An In atom (neighbours O at 2.07, 2.08, 2.16 and 2.18 Å; nearest metal In at 3.15 Å; 1.9 Å from the defect) at an O vacancy (charge +1; the missing O was bonded to 2 In and 1 Ga; nearest metals In at 1.9 Å, In at 2.0 Å, Ga at 2.1 Å, Ga at 2.9 Å and In at 3.5 Å) in low-density a-InGaZnO4 (ρ = 5.24 g/cm³) was studied in HSE06 on r2SCAN geometries (remark: not checked against measurements; a learned potential made the glass; this method's Ga and In couplings were 30 to 70% too small in two measured radicals; the isotropic part lacks core polarization; this form is never the stable one in HSE06), where its Fermi contact term for ¹¹⁵In equals 1107 MHz, its smallest-magnitude principal value of the ¹¹⁵In hyperfine tensor equals 1044 MHz, its principal hyperfine parameter A_ii of ¹¹⁵In (second largest in magnitude) equals 1050 MHz and its ¹¹⁵In HFCC (largest-magnitude principal component) equals 1226 MHz.